Calculated properties

## restructured, hydroxylated h-La2O3(0001) surface bearing OH, after OH-to-Br exchange at 10.0 sites per nm², reaction OH(surface) + 1/2 Br2(g) → Br(surface) + 1/2 O2(g) + 1/2 H2(g), lateral cell area of 1.20 nm²
r2SCAN+rVV10 results
remark: not checked against measurements; a rebuilt layer, which a real surface needn't reach
cumulative average reaction energy up to this coverage, starting from zero: 1.17 eV

## amorphous SiOₓ with x = 1.5 (modelled as Si44O66), reaction Si-O + HF → Si-F + H-O of one molecule with one Si-O bond, lowest found in a search over such bonds
r2SCAN+rVV10 results
remark: barely checked against measurements; the glass is a bond-switching model; probably about 0.2 eV too low, to judge by coupled cluster on molecules
E(TS) − E(free molecule) − E(empty glass): 0.20 eV

## trigonal IrGe4 (P3_121, no. 152), at the r2SCAN equilibrium geometry
r2SCAN + Boltzmann transport with a constant mean free path results
remark: this method missed its lab check; so anisotropic that a polycrystal's value can lie far from the mean
apparent carrier conc. n_Hall at 295 K (from magnitude of avg. RH): 0.280 ×10²² cm⁻³
Hall mobility at 295 K divided by the mean free path in nm: 5.23 cm²/(V s)

## clean TiN(100) surface, reaction MoO2Cl2 → MoO2Cl* + Cl* at a full inhibitor layer of ethanethiol (bound by EtSH → C2H5S* + ½ H2; 5.0 per nm²), less one molecule per cell,, cell footprint 1.78 nm², gas pressure set to 10 Pa
transition-state theory on rev-vdW-DF2//r2SCAN+rVV10 results
remark: not checked against measurements; from a constrained structure, not a true saddle; its electronic state is in doubt; the inhibitors move aside, over an unknown barrier; with estimated vibrations
Arrhenius activation energy of the surface reaction starting from the adsorbed state at 400 °C: 0.64 eV
log10 of the rate constant from the adsorbed state in s⁻¹ at 400 °C: 8.5
log10(r_fwd / s⁻¹) per site at 400 °C, reverse reaction neglected: 4.2

## two-atom system of uncharged Ar and Ta in free space, best candidate found for the electronic ground state
scalar-relativistic r2SCAN results
E(HOMO) at a distance of 0.7 Å: -4.72 eV
E(HOMO) at a distance of 0.8 Å: -4.58 eV
E(HOMO) at a distance of 0.9 Å: -3.98 eV
E(HOMO) at a distance of 1 Å: -4.35 eV
E(HOMO) at a distance of 1.1 Å: -4.20 eV
E(HOMO) at a distance of 1.2 Å: -3.26 eV

## gas-phase elimination of atomic chlorine from MoOCl(NH2)⁺ yielding MoO(NH2)⁺
ωB97M-V//ωB97X-D3(BJ) results
remark: not checked against measurements
reaction energy for dissociation at 0 K: 3.83 eV

## the gas-phase reaction WCl5(NiPr2) → WCl5 + NiPr2
a collision-limit estimate on ωB97M(2)//PBE0-D3(BJ) results
remark: not checked against measurements; spin-orbit coupling is treated only roughly
log10 of an upper bound on the high-pressure rate constant in s⁻¹ at 200 °C: -1.0
log10 of an upper bound on the high-pressure rate constant in s⁻¹ at 300 °C: 2.8
log10 of an upper bound on the high-pressure rate constant in s⁻¹ at 400 °C: 5.4

## clean surface of amorphous Al2O3, reaction AlCl3* + NH3(g) → AlCl3(NH3)* at a top Al atom (originally bonded to 3 O), lateral cell area of 1.11 nm²
r2SCAN+rVV10 results
remark: not checked against measurements; a state may be metastable; one patch of a glass that a learned potential made
reaction energy of the ligand uptake step: -1.26 eV

## gaseous FeCp(CO)2, name: dicarbonyl(cyclopentadienyl)iron
r2SCAN-D4//ωB97X-D3(BJ) results
remark: not checked against measurements; the double hybrid and the other functionals disagree
vertical EA: 0.92 eV
adiabatic EA: 1.40 eV
VDE (anion): 1.54 eV

## adsorbed CH3CHCH2 on Co/Si-terminated CoSi2(110)
detailed balance with unit sticking on optB88-vdW//rev-vdW-DF2 results
remark: the same calculation in rev-vdW-DF2 missed its lab check on binding energies
log10(k_des/s⁻¹) at 200 °C: 3.2
log10(k_des/s⁻¹) at 300 °C: 5.7
log10(k_des/s⁻¹) at 400 °C: 7.5

## gas-phase reaction ZnH(SH) → ZnH + SH
a collision-limit estimate on ωB97M-V//PBE0-D3(BJ) results
remark: not checked against measurements
log10 of an upper bound on the high-pressure rate constant in s⁻¹ at 200 °C: -23.3
log10 of an upper bound on the high-pressure rate constant in s⁻¹ at 300 °C: -16.3
log10 of an upper bound on the high-pressure rate constant in s⁻¹ at 400 °C: -11.5

## monoclinic Pt5P2 (C2/c, no. 15)
rev-vdW-DF2 results
remark: not checked against measurements
E_form (from solid Pt and black phosphorus): -0.38 eV per atom